Simulation summary

We ran r2SCAN on HSE06 geometries on an arsenic atom occupying a hafnium lattice site (As$_{Hf}$) in monoclinic HfO$_2$ (P2$_1$/c, No. 14) (charge -2, spin 1/2, about C1 symmetry, nucleus: Hf with 7 O at 1.96 to 2.27 Å, 3.29 Å from the atom with the most spin) (remark: this charge is never the stable one; the isotropic part lacks core polarization) and found that its isotropic hyperfine coupling constant of ¹⁷⁷Hf is 5.50 MHz and its ¹⁷⁷Hf anisotropic hyperfine parameter b (A∥ = a + 2b) is 0.84 MHz.